Simulation summary

We ran DFT (PBEsol) on Zr4SnC2Se (P-6m2) and found that its energy of formation is -1.1 eV/atom.
We ran DFT (PBEsol) on Pt2NiAl4 (R-3m) and found that its energy of formation is -0.9 eV/atom.
When BaSrMg5Au5 (Pmmm) is calculated with AM05 (remark: doubtful: it includes the strain energy of another functional's geometry), the energy of formation is -0.5 eV/atom.
We ran DFT (PBEsol) on FeCo3Ni4 (Immm) and found that its energy of formation is 0.0 eV/atom.
When NaNbTe2 (P-6m2) is calculated with hybrid DFT (HSE06), the energy of formation is -0.8 eV/atom.
When NaAlAsH (P63mc) is calculated with hybrid DFT (HSE06), the energy of formation is -0.5 eV/atom.
We ran DFT (PBEsol) on Pb2Cd3SeTe4 (Immm) and found that its energy of formation is -0.3 eV/atom.
We ran DFT (r2SCAN) on CoNiRu (P3m1) (remark: doubtful: it includes the strain energy of another functional's geometry) and found that its energy of formation is 0.2 eV/atom.
When MnMoCo6Ga4 (I4/mmm) is calculated with DFT (r2SCAN) (remark: doubtful: it includes the strain energy of another functional's geometry), the energy of formation is -0.2 eV/atom.
When YTaGa (P4/nmm) is calculated with hybrid DFT (HSE06), the energy of formation is -0.5 eV/atom.
When Os3Pd4 (C2/m) is calculated with DFT (LDA) (remark: doubtful: it includes the strain energy of another functional's geometry), the energy of formation is 0.2 eV/atom.
We ran hybrid DFT (HSE06) on MnZn2Al6 (P-62c) (remark: doubtful: it includes the strain energy of another functional's geometry) and found that its energy of formation is 0.1 eV/atom.
When Y4CoIrPd (P2/m) is calculated with GAM, the energy of formation is -0.2 eV/atom.
When InMgTiCl6 (P312) is calculated with DFT (PBEsol), the energy of formation is -1.6 eV/atom.
When NaHg2GaS4 (I-42m) is calculated with DFT (PBEsol), the energy of formation is -0.6 eV/atom.
When RuPdP (F-43m) is calculated with RPA@r²SCAN, the energy of formation is -0.4 eV/atom.